Calculated properties

## Al₃Gd₂Ge₄ (Cmce)
r²SCAN results
μ0M: 0.95 T
spin polarization at the Fermi level: 26 %

## ZrFe4Au (F-43m)
r²SCAN results
μ0M: 1.26 T
spin polarization at the Fermi level: 7 %

## MnCuTe₃ (P-1)
r2SCAN+rVV10 results
μ0M: 0.31 T
spin polarization at the Fermi level: 89 %

## IrCoSi (P4/nmm)
r²SCAN results
μ0M: 0.53 T
spin polarization at the Fermi level: -68 %

## YCo2Zn3 (Imma)
r²SCAN results
μ0M: 0.31 T
spin polarization at the Fermi level: 15 %

## Fe₃MnNb₂ (P6₃/mmc)
r²SCAN results
μ0M: 0.30 T
spin polarization at the Fermi level: 5 %

## trigonal chromic sulfide
r²SCAN results
μ0M: 0.20 T

## AuPt₅ (P4/mmm)
r²SCAN results
μ0M: 0.19 T
spin polarization at the Fermi level: -13 %

## Co₂₁B₆Sb₂ (Fm-3m)
r²SCAN results
μ0M: 1.00 T
spin polarization at the Fermi level: -40 %

## RbCd2PuCl8 (P-1)
r2SCAN+rVV10 results
μ0M: 0.17 T

## Mg₂Sr₁₁Si₁₀ (C2/m)
r²SCAN results
μ0M: 0.016 T
spin polarization at the Fermi level: -22 %

## PdY₂La (Pnma)
r²SCAN results
μ0M: 0.087 T
spin polarization at the Fermi level: 28 %

## C₁₆H₂₄CoN₆O₁₂ (P-1)
r2SCAN+rVV10 results
μ0M: 0.067 T

## Ba2EuPaO6 (P21/c)
r²SCAN results
μ0M: 0.41 T

## ZnNi₄Nb (F-43m)
r²SCAN results
μ0M: 0.073 T
spin polarization at the Fermi level: 28 %

## AlCo₄ (I4/m)
r²SCAN results
μ0M: 1.34 T
spin polarization at the Fermi level: -51 %

## ZrTiFe4 (P-3m1)
r²SCAN results
μ0M: 0.97 T
spin polarization at the Fermi level: -2 %

## Ir₉FeCr₂ (P4/mmm)
r²SCAN results
μ0M: 0.41 T
spin polarization at the Fermi level: 48 %

## Na2CeSnI8 (P2/m)
r2SCAN+rVV10 results
μ0M: 0.019 T
spin polarization at the Fermi level: 58 %

## Ce₂Li₂As₂O (I4/mmm)
r²SCAN results
μ0M: 0.16 T
spin polarization at the Fermi level: 93 %

## InVBF₆ (P1)
r2SCAN+U+rVV10 results
μ0M: 0.25 T

## ZnNiTiO₉P₂ (Pnma)
r2SCAN+U results
μ0M: 0.14 T

## VSe₄I (C2/c)
r2SCAN+rVV10 results
μ0M: 0.009 T
spin polarization at the Fermi level: 68 %

## Co₄MoHf (F-43m)
r²SCAN results
μ0M: 1.11 T
spin polarization at the Fermi level: -39 %

## CsFe2PuCl8 (C2)
r2SCAN+U+rVV10 results
μ0M: 0.096 T

## ZnSrBa₂ (P4/mmm)
r²SCAN results
μ0M: 0.033 T
spin polarization at the Fermi level: -21 %

## Ni₇Ca₂ (R-3m)
r²SCAN results
μ0M: 0.28 T
spin polarization at the Fermi level: -56 %

## CuPt₂Ni₂ (Immm)
r²SCAN results
μ0M: 0.37 T
spin polarization at the Fermi level: -53 %

## Co₁₂BaB₆ (R-3m)
r²SCAN results
μ0M: 0.61 T
spin polarization at the Fermi level: -9 %

## Ba5AlRh2O11 (Pnma)
r²SCAN results
μ0M: 0.12 T

## PuYRb₂S₄ (P2/m)
r2SCAN+rVV10 results
μ0M: 0.26 T

## Ag₂Rb₂F₅ (P4/mmm)
r²SCAN results
μ0M: 0.019 T
spin polarization at the Fermi level: -15 %